indium titanium chloride In2TiCl5 (Cm, monoclinic); r2SCAN+U+rVV10; energy above hull: 70 meV/atom; density: 3.07 g/cm³
Cu2La2AsO2Te (P4mm, tetragonal); r2SCAN; elastic constant (C11): 150 GPa; elastic constant (C12): 48.9 GPa; elastic constant (C13): 52.4 GPa; elastic constant (C33): 89.3 GPa; elastic constant (C44): 37.1 GPa; elastic constant (C66): 45.7 GPa